Hf₅Ge₃P (P6₃/mcm, #193) by r²SCAN → formation energy -0.91 eV/atom
SrCrTeO6 (P312) by r²SCAN → formation energy -2.06 eV/atom
Y4Au2O (P21/m) by r²SCAN → formation energy -1.45 eV/atom
U₂Co₃Ge (P6₃/mmc, #194) by r²SCAN → formation energy -0.27 eV/atom
Zn₁₈Al₁₁ (Cm, #8) by r²SCAN → formation energy 0.10 eV/atom
NbMnFeSn (F-43m) by r²SCAN → formation energy 0.00 eV/atom
KSrTbBr₆ (P-31c, #163) by r²SCAN+rVV10 → formation energy -2.19 eV/atom
Cs₃RbCa₂F₉ (P-3m1, #164) by r²SCAN → formation energy -3.21 eV/atom
Mn₆Ge₂N (P-4m2, #115) by r²SCAN → formation energy -0.27 eV/atom
Ac2ONBr (I-4m2) by r²SCAN+rVV10 → formation energy -2.54 eV/atom
PuReB₂ (Pnma, #62) by r²SCAN → formation energy -0.44 eV/atom
Sr₅RhCl₅ (C2/m, #12) by r²SCAN+rVV10 → formation energy -1.97 eV/atom